Computed values

Formula & Space group & System & Functional & Remark & Result \\
\hline
surface reaction Ti(N(CH$_{3}$)$_{2}$)(ads) → Ti(ads) + N(CH$_{3}$)$_{2}$(ads) on Ti$_{5}$Si$_{3}$(0001), Si/Ti-terminated & - & - & RPBE//rev-vdW-DF2 & the program warned about an electronic state; its magnetic state may differ from rev-vdW-DF2's & activation barrier from the adsorbed reactant 0.55 eV \\
CH$_{3}$_ad → CH$_{2}$_ad + H_ad on δ-Ni$_{2}$Si (100) (Ni-terminated, axes b < a < c) & - & - & RPBE//rev-vdW-DF2 & not checked against measurements & reaction energy (each species adsorbed separately) 0.47 eV \\
Ru(0001) + 11.9 H/nm² (adsorbed on the bare surface) & - & reaction 1/2 H2(g) → H(surface), 0.76 nm² cell & r2SCAN+rVV10 & this method missed its lab check & mean reaction energy (from zero up to this coverage) -0.68 eV; mean reaction energy (from 7.9 per nm² up to this coverage) -0.65 eV \\
alpha-As2Te3 & C2/m & In on As's site, on the 4i site with 6 Te neighbours at a mean 2.87 Å & r2SCAN+rVV10 & - & distance from the In atom to its nearest neighbour, Te (charge 0) 2.91 Å; displacement of the In atom from the lattice site (charge 0) 0.05 Å \\
cubic BP & - & F$_{\mathrm{i}}$, charge +1, no free-carrier scattering, 1e20 defects/cm³ & r2SCAN + T-matrix and Boltzmann transport & this method missed its lab check on dopants that give free carriers; rough, as an atom is too loosely held to be harmonic; its structure depends on the supercell's size & mean phonon-defect scattering rate from the force-constant change alone (1.5 THz) 0.11 ns⁻¹; mean phonon-defect scattering rate from the force-constant change alone (2 THz) 21 ns⁻¹; mean phonon-defect scattering rate from the force-constant change alone (3 THz) 3.6 ns⁻¹; mean phonon-defect scattering rate from the force-constant change alone (4 THz) 4.3 ns⁻¹; mean phonon-defect scattering rate from the force-constant change alone (6 THz) 33 ns⁻¹; mean phonon-defect scattering rate from the force-constant change alone (8 THz) 79 ns⁻¹ \\
rutile SnO$_{2}$ & P4$_{2}$/mnm, #136 & Cd$_{\mathrm{Sn}}$ & DD-RSH-CAM & a charge may not be stable & zero phonon line (electron capture at charge -1) 2.23 eV; relaxation energy (electron capture at charge -1) 0.71 eV; mean phonon energy (electron capture at charge -1) 67 meV; lower bound on the Huang Rhys factor (electron capture at charge -1) 10.6; classical barrier to nonradiative capture (electron capture at charge -1) 0.82 eV; emission peak if radiative (electron capture at charge -1) 1.52 eV \\
Si$_{0.5}$Ge$_{0.5}$(100) 2×1 with a single F bonded to each dimer atom & - & etch step (*Ge)2GeF2 + F2(g) → (*Ge)GeF3 + *GeF (F2 breaking the Ge-Ge back bond; once the site has reacted with 1 F2), 1.22 nm² cell & RPBE//r2SCAN+rVV10 & not checked against measurements; one random arrangement of the alloy & adsorption energy before reaction (negative if bound) 0.24 eV; reaction energy (from the separated reactants to the product) -5.03 eV; reaction energy (from the separated reactants to the product, at the best site found) -5.20 eV \\
monoclinic HfO$_{2}$ & - & Au$_{\mathrm{i}}$, charge 0, spin 1/2, about C1 symmetry, nucleus: O with 3 Hf at 2.12 to 2.23 Å and 1 Au at 2.26 Å, 2.26 Å from the atom with the most spin & hybrid DFT (HSE06) & this charge is never the stable one & isotropic ¹⁷O hyperfine coupling a -50.0 MHz; axial ¹⁷O hyperfine coupling b (A∥ = a + 2b) -31.7 MHz; quadrupole coupling eQVzz/h of ¹⁷O -2.72 MHz; field-gradient asymmetry η 0.58; net spin on the atom (in its Voronoi cell) 0.184 electrons; net s spin on the atom (in its PAW sphere) 0.007 electrons \\
Zr–O bond cleavage in ZrF$_{3}$-OZr(OH)$_{3}$ (a cluster model of ZrO$_{2}$) by HF together with H$_{3}$O⁺ in aqueous solution & - & 3 further explicit waters, etchant at 1 mol/L, its parts already together, a path on which the metal first binds the new group & ωB97M-V/C-PCM//B3LYP-D4 & this method missed its lab check; includes the metal's uptake of water; the metal may hold too few waters; forms with a further bridge, which can be much lower, were left out & Gibbs energy of the reactant complex relative to the separated reactants (25 °C) -166.9 kJ/mol; Gibbs energy of the first transition state relative to the separated reactants (Zr-F forms, 25 °C) -129.9 kJ/mol; Gibbs energy of the first intermediate relative to the separated reactants (with the bond whole and a new group other than water on the metal, 25 °C) -212.2 kJ/mol; Gibbs energy of the second transition state relative to the separated reactants (2 H transfers, 25 °C) -161.0 kJ/mol; Gibbs energy of the second intermediate relative to the separated reactants (with the bond whole and a new group other than water on the metal, 25 °C) -158.9 kJ/mol; Gibbs energy of the third transition state relative to the separated reactants (Zr-O breaks, 25 °C) -145.9 kJ/mol \\
beta-Si$_{3}$N$_{4}$ & - & nearest-neighbor v$_{\mathrm{N}}$–Ge$_{\mathrm{Si}}$ pair, charge -3, on the N site with 3 Si at 1.73 to 1.74 Å, atom: Si with 3 N at 1.76 to 1.81 Å and 1 Ge at 2.36 Å, 1.7 Å from the defect & HSE06 ΔSCF on r2SCAN geometries & such values missed their lab check; the frozen core may make Si's shifts 10 to 20% too large & core-level Si 2p binding-energy shift (relative to the perfect crystal) -3.03 eV \\
monoclinic P21/c HfO$_{2}$ co-doped with Gd (6.25%) and Ta (6.25%) on the cation sublattice & - & stress-free, one quasi-random Hf28Gd2Ta2O64 cell & r2SCAN+rVV10 & - & mean Born effective charge of Gd 4.00 e; mean Born effective charge of Hf 5.16 e; mean Born effective charge of Ta 6.21 e; mean Born effective charge of O -2.58 e \\
Pd(110) + 9.3 Cl/nm² (adsorbed on the bare surface) & - & 0.86 nm² cell & r2SCAN+rVV10 & a rebuilt layer, which a real surface needn't reach; from a provisional projection; its electronic state is in doubt; r2SCAN+rVV10's magnetism here may be an artefact & mean ICOHP of the intact back bonds to Pd before the modification (surface Pd bonded to 1 Cl of the added atoms) -0.90 eV; mean ICOHP of the intact back bonds to Pd after the modification (surface Pd bonded to 1 Cl of the added atoms) -0.87 eV \\
reactant complex of the gas-phase reaction Al(CH3CH(CH3)O)(CH3)2 + SiH3OSiOSiH3 → Al(Si(CH3)(OSiH3)2)(CH3CH(CH3)O)(CH3) & - & singlet; second reactant: a molecular model of a twofold Si, which is a silylene; surface modeled: silica & ωB97X-D3(BJ) & - & entropy at 298 K and 1 bar relative to the separated reactants -212.0 J/(mol K); Al-O distance (additional bond between the two reactants) 1.90 Å; Al-O Mayer bond order (additional bond between the two reactants) 0.54; O-Si distance (additional bond between the two reactants) 1.93 Å; O-Si Mayer bond order (additional bond between the two reactants) 0.56; total Hirshfeld charge on the first reactant's atoms 0.01 e \\
bare Mo(110) & - & reaction Mo(PhEt)2 → C16H19Mo* + H* (by C-H scission; Mo(PhEt)2 = bis(ethylbenzene)molybdenum) at a full inhibitor layer of (dimethylamino)trimethylsilane (bound by SiMe3(NMe2) → SiC5H14N* + ½ H2; 2.0 per nm²), 1.54 nm² cell & optB88-vdW//r2SCAN+rVV10 & not checked against measurements; an unconfirmed saddle & activation barrier (from the adsorbed state) 1.52 eV \\
CuZn & Pm-3m & slip by [001] on (100) & DFT (r2SCAN) & - & slip vector length 2.918 Å \\
rhombohedral GeTe & - & C$_{\mathrm{Te}}$ & r2SCAN+rVV10 & - & Bader charge of the C atom (defect charge -2) -1.47 e \\